Computed values

OFR2 run on HfPdPb (F-43m) finished: electron effective mass = 0.52 m_e
r²SCAN run on tetragonal CsCaP (P4/nmm, tetragonal), P = 4 GPa finished: softest optical mode frequency at q = 0 (negative if unstable) = 61.30 1/cm, mean electronic dielectric constant ε∞ = 5.496, direction-averaged n(0) = 2.344
vdW-DF2 run on hexagonal Mn3Pb (P6_3/mmc, hexagonal) finished: calculated energy gap = 0.0 eV
r²SCAN run on CsTlBr2 (R-3m) (remark: doubtful) finished: hole effective mass (harmonic mean over directions) = 1.543 m_e
GGA-PBEsol run on tetragonal Ta3Pd2Zn (P4mm, tetragonal) finished: bulk modulus B = 202 GPa
optB88-vdW run on Mg5Se2Te3 (I-4m2), +0.8% uniaxial strain along [001] finished: atomic volume = 31 A^3/atom
HSE run on RuGe2 (C2/m), -1% uniaxial strain along [100] (remark: doubtful) finished: calculated energy gap = 0.2 eV
DFT-LDA run on hexagonal K4Na2AsP (P-6m2, hexagonal) finished: hole effective mass (harmonic mean over directions) = 0.815 m_e